crystal, space group, system, theory, remark, trap level Et − Ev (0/-) [eV], trap depth Ec − Et (0/-) [eV]
IGZO, "P2/m, #10", "Mg on the Zn site paired with an In-site vacancy (Mg_Zn–V_In), with its cations ordered, on the In site with 6 O neighbours at a mean 2.19 Å, net spin 1 μB at charge 0 and 2 μB at charge -1, in a metastable form at charge 0", HSE06, the same atoms are lower as another defect; may be a broken-symmetry spin state; the pair isn't bound at some charges; depends on the cell's size, 0.26, 2.76